Computed values

Within HISS, an O vacancy near the interface of Hf$_{0.5}$Zr$_{0.5}$O$_2$/SiO$_2$ on the Si(001) substrate (0.8 Å into the amorphous SiO2 from interface 3, the second interface of SiO2 with Hf0.5Zr0.5O2, at a site bonded to 1 Hf + 1 Si + 1 Zr, Fermi level at the VBM of Si, against O2 molecules) (remark: one site in one model; the defect moves or rebonds away from this site; not converged with the cell's size; not checked against measurements) is found to have a ΔE$_f$, charge state 0 of 5.60 eV.
Within DFT-r2SCAN, a near-interface Si dangling bond backed by three O, SiO$_2$ on Si$_{0.75}$Ge$_{0.25}$(001) strained to Si (3.6 Å into the amorphous SiO2 from interface 2, total charge +1, reaction: Si-H + H on an anion → bare Si + H2) (remark: one path at one site in one model; the same calculation in HSE06 missed its lab check) is found to have an E$_{IS}$ relative to isolated DB⁰ + H$_2$(g) + h⁺ at the Si$_{0.75}$Ge$_{0.25}$ VBM of -0.11 eV, a saddle-point energy referenced to the lone neutral dangling bond, a free H$_2$ molecule and a hole at the Si$_{0.75}$Ge$_{0.25}$ VBM of 0.54 eV and an energy of the final configuration relative to an isolated uncharged dangling bond, H$_2$ in vacuum and a hole at the valence-band maximum of Si$_{0.75}$Ge$_{0.25}$ of 0.22 eV.
The reaction Si-CH3 + HCl → Si-Cl + CH4 of one molecule with one Si-CH3 bond in amorphous SiC:H with a hydrogen content of 42 at.% (simulation cell Si$_{40}$C$_{44}$H$_{60}$) (at one 1.89 Å bond picked as typical, with the attacked Si bonded to 3 C and 1 Si, and the leaving C to 3 H and 1 Si at angles of 107°, 107° and 119° to the bond, in the product) was studied in r2SCAN+rVV10 (remark: the glass is a bond-switching model), where its QTAIM charge of the attacked Si center equals 1.94 e and its partial charge (Bader) on the molecule's Cl equals -0.78 e.
cyclo[CH$_2$CH$_2$CH$_2$CH$_2$CH$_2$]* → cyclo[CH$_2$CH$_2$CH$_2$CH$_2$CH]* + H* on θ-CuAl$_2$(001) with Al termination was studied in harmonic transition-state theory on RPBE//rev-vdW-DF2, where its log10 of the site-normalized backward rate constant in s⁻¹ at unit coverages, 300 °C equals 3.5 and its log10 of the reactive sticking coefficient at 300 °C equals -17.1.
The reaction Si-C + HF → Si-F + H-C of one molecule with one Si-C bond in amorphous SiOC (9 at.% C, no H, modeled as Si$_{42}$C$_{10}$O$_{64}$) (at one 1.89 Å bond picked as typical, with the attacked Si bonded to 3 O and 1 C, and the leaving C to 4 Si at angles of 107°, 114° and 117° to the bond, at the transition state) was studied in r2SCAN+rVV10 (remark: the glass is a bond-switching model), where its partial-Hessian imaginary frequency (remaining host atoms fixed) equals 489 cm^-1, its Si–C distance (attacked atom to leaving atom) equals 2.15 Å, its separation between the Si under attack and the incoming molecule's F equals 2.05 Å, its separation of the migrating hydrogen from the molecule-derived fluorine equals 1.25 Å and its internuclear distance r from the migrating H to the leaving-group C equals 1.29 Å.
Interstitial S in alpha-Al2O3 (R-3c) (in the lowest form on its migration path) was studied in DFT-HSE06 (remark: a rival form or path lies close; not checked against measurements), where its trace of the relaxation volume tensor for q = -2, E$_F$ at the VBM equals 25.2 Å³ and its defect relaxation volume in charge state -2 at E$_F$ = E$_{CBM}$ equals 8.8 Å³.
Within DFT-r2SCAN, an O atom (neighbours Ga at 1.90 Å (which has 4 O), In at 2.13 Å (5 O), In at 2.14 Å (5 O); 2.67 Å from the defect) at an O vacancy (charge 0; the missing O was bonded to 1 In, 1 Ga and 1 Zn; nearest metals In at 1.8 Å, Zn at 1.9 Å, Ga at 2.3 Å, In at 2.9 Å and In at 3.5 Å) in amorphous InGaZnO$_4$ (a-InGaZnO$_4$) (remark: not checked against measurements; a learned potential made the glass; with the core hole its sign may differ) is found to have an initial-state oxygen 1s core-electron binding energy minus its mean value in the film without defects of 0.46 eV and an initial-state ΔBE(O 1s) vs. the same atom without the defect of 0.58 eV.
the gas-phase dissociative electron attachment e⁻ + TiF4(OMe2) → TiF4⁻ + Me2O was studied in ωB97M-V//ωB97X-D3(BJ) (remark: not checked against measurements), where its thermodynamic threshold energy at 0 K equals -1.12 eV.
Within transition-state theory with Eckart tunneling on PW6B95-D3(BJ)//ωB97X-D3(BJ), the gas-phase reaction Al(CH3CH(CH3)O)(CH3)2 + Si(OH)(CH3)(OSiH3)2 → Al(OSi(CH3)(OSiH3)2)(CH3CH(CH3)O)(CH3) + CH4 (second reactant: a molecular model of a silanol beside a methyl; surface modeled: a low-k organosilicate) (remark: not checked against measurements; overstated, as the saddle lies below the reactants) is found to have a log10 k$_{HPL}$ at 100 °C (k in cm³/molecule/s) of -12.8, a log10 k$_{HPL}$ at 200 °C (k in cm³/molecule/s) of -14.0, a log10 k$_{HPL}$ at 300 °C (k in cm³/molecule/s) of -14.7 and a log10 k$_{HPL}$ at 400 °C (k in cm³/molecule/s) of -15.2.
Within PBEsol on r2SCAN geometries, Ga solute atom at an Ru lattice site, coherent TB on (10$\bar{1}$2), in hexagonal Ru (P6$_3$/mmc) (remark: not checked against measurements; the reference site may not be converged) is found to have an E$_{seg}$ at the tighter in-plane site of the fault, negative for binding of -0.587 eV.
Within r2SCAN+rVV10, P42/nmc Hf$_{0.5}$Zr$_{0.5}$O$_2$ containing 3.12 cation% La, 3.12 cation% Ga and compensating vacancies on 1.56% of O sites (stress-free, Hf$_{15}$Zr$_{15}$LaGaO$_{63}$ SQS supercell, one configuration) is found to have a cell volume normalized per cation site of 33.52 Å³.
Within HSE06-D3(BJ)//r2SCAN+rVV10, the reaction 2 P (top layer) → P2(g) + a dimer vacancy (desorption of a group V dimer) at the two atoms of one dimer (bare P and bare P) on clean Si(001)-2×1 (2.36 nm² cell) (remark: not checked against measurements; a spin crossing wasn't calculated; its electronic state is in doubt; no saddle was found) is found to have an activation energy of 5.57 eV.